Simulation summary

rutile tin(IV) oxide, Rh incorporated on the Sn sublattice, charge 0, spin 1/2, about D2h symmetry by PBEsol on HSE06 geometries → total net spin on oxygen atoms 0.42 electrons, total net spin on rhodium atoms 0.59 electrons, total net spin on tin atoms -0.01 electrons
germanium vacancy (V_Ge) in the vicinity of the Ge(001)-Al2O3 interface, 0.6 Å into the Ge from interface 1, the upper (001) face of Ge against Al2O3, at a site bonded to 2 Ge + 2 O by HISS (remark: one site in one model; shallow levels aren't counted; the defect moves or rebonds away from this site; includes a wider rearrangement of the stack; the carrier is trapped on other atoms nearby; its rebonding leaves an atom further out short of a bond) → stable charge state q for EF = EV (Ge) 0.00 e, thermodynamically stable charge state for EF at the Ge CBM -4 e
N vacancy near the interface of a SiO2 layer on the polar faces of GaN, depth 5.9 Å in the GaN, N-polar (000-1) face against SiO2, interface 2 by TASK (remark: one site in one model; a metastable level in HSE06; an unsure charge correction; the same calculation in HSE06 missed its lab check) → Et − Ev (+3/+2), GaN 0.33 eV
surface reaction CH3CH2OH* → CH3CHOH* + H* on the (111) face of iridium at an initial methylcyclopentadienyl (MeCp) coverage of 1.9 nm⁻², lateral cell area: 1.61 nm² by harmonic transition-state theory on r2SCAN+rVV10//rev-vdW-DF2 (remark: the same calculation in rev-vdW-DF2 missed its lab check on clean surfaces' barriers) → 200 °C forward rate constant, log10(k/s⁻¹) 7.1, 300 °C forward rate constant, log10(k/s⁻¹) 8.1, 400 °C forward rate constant, log10(k/s⁻¹) 8.8, base-10 logarithm of the per-site reverse rate constant in s⁻¹ at 300 °C and unit coverages 5.5
indium gallium zinc oxide (InGaZnO4) (space group P2/m), defect pair of Hf incorporated on the In sublattice and a F interstitial, cation-ordered model, 6-fold O-coordinated In site, mean neighbour distance 2.19 Å, spin moment 1 μB at charge +1 and 0 μB at charge 0, higher-energy local minimum at charge 0 by DD-r2SCAN → transition level ε(+/0) measured from the VBM 1.96 eV, transition level ε(+/0) measured down from the CBM 2.13 eV
(2×2)-O/Ru(0001), 0.25 ML in hcp hollow sites, band of the symmetric Ru-C stretch of CH bonded to two C and Ru (one mode per cell) at the reacting site after the step RuCp2 → C10H9Ru* + H* (RuCp2 dissociates at a C-H bond of a ring), A_cell = 1.0 nm² by rev-vdW-DF2 (remark: such values missed their lab check in r2SCAN+rVV10; the product may have lower forms) → vibrational frequency in the harmonic approximation 336 cm^-1
single Rh atom adsorbed at an A-type, square-microfaceted step of Ag(111) by RPBE (remark: the adatom is metastable, as it's lower once it enters or rearranges the surface) → adsorption energy difference between the foot of the step and the terrace (step minus terrace, negative if the step is favored) -0.818 eV
gaseous OsOF4, name: tetrafluorooxoosmium by CCSD(T)//ωB97X-D3(BJ) (remark: not checked against measurements) → vertical ionization energy 11.31 eV, IE_ad 11.07 eV, electron affinity (vertical) 2.47 eV, electron affinity (adiabatic) 3.40 eV, vertical photodetachment energy of the anion 3.88 eV
reaction Hf(N(CH3)2)2(NH3)(Cp)* → Hf(N(CH3)2)(NH3)(Cp)* + N(CH3)2* on Hf/N-terminated HfN(100) by optB88-vdW//rev-vdW-DF2 (remark: this method puts whole depositions too far uphill) → energy change of the surface reaction, each species adsorbed on its own 0.08 eV
amorphous InZnO_x (In/Zn = 1/5), Zn atom (bonded to 4 O at 1.93 to 1.99 Å) (the lower in coupling of 2 such), defect-free, melt-quenched sample 4 by r2SCAN with semicore states (remark: such values missed their lab check; a learned potential made the glass) → ⁶⁷Zn quadrupole coupling C_Q (eQV_zz/h) -17.7 MHz
amorphous In-Ga-Zn oxide (In:Ga:Zn = 3:2:1), In atom (bonded to 6 O; 3.70 Å from the defect) at an O vacancy holding two H (charge 0; as two H on metals; the missing O was bonded to 1 In, 1 Ga and 1 Zn; nearest metals Ga at 1.8 Å, Zn at 1.9 Å, In at 2.2 Å, Ga at 3.2 Å and Ga at 3.5 Å) by DFT (r2SCAN) (remark: such values missed their lab check, which had only other elements; a learned potential made the glass; the sign means little, as η is near 1) → ¹¹⁵In nuclear quadrupole coupling constant (C_Q) 235 MHz, ηQ 0.93
gaseous Cu(nacnac)(NH3), name: ammine(N,N'-dimethyl-2,4-pentanediiminato)copper by G0W0@ωB97X-D3(BJ)//ωB97X-D3(BJ) (remark: not checked against measurements) → electron binding energy of occupied level 1, numbered downward from the highest with degenerate levels taken together 6.2 eV, electron binding energy of occupied level 2, numbered downward from the highest with degenerate levels taken together 6.2 eV, electron binding energy of occupied level 3, numbered downward from the highest with degenerate levels taken together 7.0 eV, electron binding energy of occupied level 4, numbered downward from the highest with degenerate levels taken together 7.4 eV, electron binding energy of occupied level 5, numbered downward from the highest with degenerate levels taken together 7.8 eV, electron binding energy of occupied level 6, numbered downward from the highest with degenerate levels taken together 9.5 eV
wurtzite AlN with Y on 33.3% of the cation sites, (0001) film at 0% biaxial strain, one quasi-random Al32Y16N48 cell, uniform polarization reversal through the layered hexagonal structure by DFT (r2SCAN) → Ps along c (ΔP/2) 105.8 μC/cm2
pristine Co(0001), surface Co atom (bonded to 9 Co, and to I of the adsorbate; level with the adsorbate-free surface's top heavy atom; one of 3 alike) beside reacted HI (split into I (on Co) and H (on Co)), areal coverage of 1.19 per square nanometer by r2SCAN on r2SCAN+rVV10 geometries (remark: other products may be lower) → Bader effective charge of cobalt in the ground state 0.04 e, Bader charge on core-ionised Co, counting the hole's positive charge -0.07 e, local spin magnetic moment on Co in the ground state 1.80 Bohr magnetons, local spin magnetic moment on Co in the core-hole state 0.50 Bohr magnetons
SiH4* → SiH3* + H* on Mo(321) already carrying 5.4 × 10¹⁴ Si adatoms/cm², lateral cell area: 1.11 nm² by r2SCAN+rVV10//rev-vdW-DF2 (remark: the same calculation in rev-vdW-DF2 missed its lab check on clean surfaces' barriers) → apparent activation energy relative to the gas-phase reactant -1.76 eV
zinc-blende ZnSe (space group F-43m), defect pair of Cl incorporated on the Se sublattice and In incorporated on the Zn sublattice, charge 0, Cs symmetry, atom: the defect's Cl, with 2 Zn and 1 In as neighbours by DFT (r2SCAN) (remark: the structure may be metastable in r2SCAN) → highest single-atom vibrational wavenumber with all other atoms frozen 238 cm^-1, single-atom vibrational frequency along the axis of intermediate stiffness with all other atoms frozen 183 cm^-1, Einstein wavenumber along the softest principal axis (all other atoms fixed) 88 cm^-1
gaseous FeOBr, name: bromooxoiron by binary-encounter-Bethe (BEB) theory on G0W0 levels//ωB97X-D3(BJ) (remark: not checked against measurements) → total electron impact ionisation cross-section at 12 eV 0.274 Å², total electron impact ionisation cross-section at 15 eV 1.52 Å², total electron impact ionisation cross-section at 20 eV 3.46 Å², total electron impact ionisation cross-section at 30 eV 6.04 Å², total electron impact ionisation cross-section at 50 eV 8.25 Å², total electron impact ionisation cross-section at 70 eV 8.83 Å²
Si0.5Ge0.5(100)-(2×1), with one H on each dimer atom, surface Si atom (bonded to Si and 2 Ge, and to O of the adsorbate; level with the adsorbate-free surface's top heavy atom) beside reacted HCHO (turned into CH3O (with H from the slab, on Si)), coverage 0.82 per nm² by r2SCAN ΔSCF on r2SCAN+rVV10 geometries (remark: one random arrangement of the alloy; other products may be lower) → Si 2p3/2 core ionization energy (relative to the vacuum level of the surface with no adsorbate, calibrated using one experimental peak) 104.73 eV, Si 2p3/2 core-level shift with respect to the substrate line 0.78 eV, initial-state contribution to the Si 2p3/2 core-level shift relative to the substrate peak 0.43 eV, relaxation contribution to the Si 2p3/2 chemical shift with respect to the substrate peak 0.35 eV
Hf_Al point defect close to the interface of amorphous HfO2 on amorphous Al2O3, z = 1.1 Å into a-Al2O3 (z = 0 at interface 1), bonding neighbors: 5 O by HISS (remark: one site in one model; a metastable level in HSE06; the glass itself may hold the carrier; the same calculation in HSE06 missed its lab check) → defect level (+1/0) above EV of a-HfO2 5.81 eV
wurtzite CdS (space group P63mc), Bi on Cd's site, in the growth that favours it most, with chemical potentials relative to the elements of 0 eV for Bi and -0.81 eV for Cd by r2SCAN+rVV10 with HSE06 band edges (remark: an unsure finite-size correction; not checked against measurements) → formation energy in the +3 charge state with the Fermi level at the valence band maximum 0.16 eV
pristine Cu(100), C atom (in CH3; bonded to 3 H, and to 2 Cu of the surface) of the adsorbed product of the step AlMe3 → AlMe2* + Me*, areal coverage of 0.99 per square nanometer by r2SCAN on r2SCAN+rVV10 geometries (remark: the product may have lower forms) → Bader effective charge of carbon in the ground state -0.40 e, Bader charge on core-ionised C, counting the hole's positive charge -1.19 e, Bader electron gain ΔN of the adsorbate in response to core ionization (overestimates the transferred charge) 0.64
Si(100)-(2×1), with one NH2 and one H on each dimer, and every NH2 on the same side of the row, Cl atom (bonded to Si; one of 6 alike) of intact adsorbed Si2Cl6, coverage 0.85 per nm² by r2SCAN ΔSCF on r2SCAN+rVV10 geometries (remark: not checked against measurements) → Cl 2p3/2 XPS chemical shift referenced to the Cl atom bonded to Si in the free Si2Cl6 molecule -2.95 eV, Cl 2p3/2 BE shift, initial-state part (reference: Cl bonded to Si in gas-phase Si2Cl6) -1.52 eV, final-state contribution to the Cl 2p3/2 core-level shift relative to Cl bonded to Si in gas-phase Si2Cl6 -1.43 eV
gas-phase reaction Hf(CH3O)(MeCp)2(CH3) + cyclo[CH2SiH2CH2SiH2] → Hf(CH2SiH2CH2SiH2OCH3)(MeCp)2(CH3), second reactant: a molecular model of a carbosilane ring of two Si; surface modeled: a low-k organosilicate by ωB97X-D3(BJ) → transition-state entropy at 298 K and 1 bar relative to the separated reactants, singlet path -238.5 J/(mol K), ZPE contribution to the activation enthalpy ΔH‡ relative to separated reactants, singlet path 17.1 kJ mol⁻¹
α-Al2O3(0001), hydroxylated, 15.3 bridging OH groups/nm², reaction (O)2AlMe* + H2O → (O)2Al(OH)* + CH4 (co-reactant's ligand exchange; following O-H* + AlMe3 → O-AlMe2* + CH4 and then O-H* + O-AlMe2* → (O)2AlMe* + CH4; the grafted Al is bonded to two O and one OH of the surface), lateral cell area of 1.37 nm² by ωB97M-V//r2SCAN+rVV10 (remark: r2SCAN+rVV10 missed its lab check on barriers) → activation energy from the adsorbed state 1.27 eV, relative energy of the transition state (zero = separated reactants) 0.63 eV, backward barrier from the adsorbed products 2.32 eV
reaction Co(acac)2* → Co(acac)* + acac* on Si-terminated CoSi2(111) precovered with 2.7 N(CH3)2 per nm², 1.49 nm² cell, acac: acetylacetonate by RPBE//rev-vdW-DF2 (remark: the top lies below the separated reactants or products) → apparent activation energy relative to the gas-phase reactant 0.96 eV, ETS(covered) − ETS(clean), both relative to the gas phase -0.08 eV
rock-salt magnesium monoxide, Pd incorporated on the Mg sublattice, charge +2, atom: O with 1 Pd at 2.03 Å and 5 Mg at 2.14 to 2.25 Å, 2.0 Å from the defect by PBEsol ΔSCF on r2SCAN geometries (remark: such values missed their lab check; less sure, as charge may have moved towards the hole) → ΔBE(O 1s) vs. defect-free bulk 1.42 eV
polar orthorhombic ZrO2 with Ce substituting for 12.5% of the cations, biaxially strained (+2%) (111) film, single Zr28Ce4O64 SQS, coherent polarization reversal by exchange of the polar and nonpolar spacer layers by r2SCAN+rVV10 (remark: this method missed its lab check; real films switch at far lower fields) → intrinsic coercive field from the maximum slope of the switching path, forward 4.6 MV/cm, intrinsic switching field from the maximum slope of the energy path, backward 3.9 MV/cm
O/W(110) (2×1), 0.5 ML in threefold hollow sites, band of the antisymmetric W-O stretch of O bonded to Si and three W (the higher in wavenumber of 2 such; one mode per cell) at the reacting site after the step SiMe3(NMe2) → SiMe3* + NMe2*, A_cell = 1.1 nm² by r2SCAN+rVV10 (remark: such values missed their lab check in r2SCAN+rVV10; the product may have lower forms) → vibrational frequency in the harmonic approximation 441 cm^-1, harmonic frequency with H replaced by D 426 cm^-1
hydroxyl-terminated monoclinic HfO2(-111) with 2.3 terminal and 2.3 bridged OH per nm², band of the Hf-Cl stretch of Cl bonded to Hf (mixed with the skeletal bend at Hf bonded to two Cl and three O; 2 modes per cell) at the reacting site before the step (O)2HfCl2* + H2O → (O)2HfCl(OH)* + HCl (earlier: HfCl4 binds at O-H and loses Cl as HCl, then the grafted group loses Cl as HCl to another O-H), A_cell = 1.3 nm² by DFT (PBEsol) (remark: not checked against measurements; less sure, as it couples to atoms that were held) → IR intensity per cell with the field normal to the surface 38 km/mol
trimolybdenum silicide (Mo3Si) (space group Pm-3n), freestanding (100) thin film (t = 0.18 nm), 1-layer slab, Mo/Si termination on both surfaces, 300 K, transport along the higher-conductance in-plane ⟨100⟩ direction by DFT (r2SCAN) (remark: not checked against measurements; partly reconstructed from the ideal cut; magnetic here, unlike the bulk, perhaps spuriously; functionals differ widely on its moments) → ballistic Landauer conductance per unit width at μ − EF = -0.2 eV 2.11 G₀/nm, ballistic Landauer conductance per unit width at μ − EF = -0.1 eV 0.610 G₀/nm, ballistic Landauer conductance per unit width at μ − EF = +0.1 eV 0.698 G₀/nm, ballistic Landauer conductance per unit width at μ − EF = +0.2 eV 2.85 G₀/nm
α-quartz GeO2 (space group P3121), Al on Ge's site next to P on Ge's site, charge +1, spin 1/2, about C1 symmetry, nucleus: O with 1 Al at 1.71 Å and 1 Ge at 1.73 Å, 2.7 Å from the atom with the most spin by hybrid DFT (HSE06) (remark: HSE06, which gave the structure, may spread the hole too far) → principal component of A(¹⁷O) with the smallest absolute value 4.41 MHz, intermediate-magnitude principal value of the ¹⁷O hyperfine tensor 4.52 MHz, ¹⁷O principal hyperfine coupling constant (largest in magnitude) -50.8 MHz, core-polarisation term of the isotropic ¹⁷O HFCC 15.5 MHz
GaN(0001) at an Cl coverage of 3/4 relative to the outermost Ga atoms, recoil ejection of Cl from the surface, Cl bonded to 2 Ga atoms of the slab and 0.24 Å lower than the highest atom, initial velocity along the outward normal, 1.05 nm² supercell, T = 0 K by r2SCAN+rVV10 on r2SCAN geometries (remark: not checked against measurements) → rigid dissociation energy for loss of neutral Cl (no atoms relaxed) 4.54 eV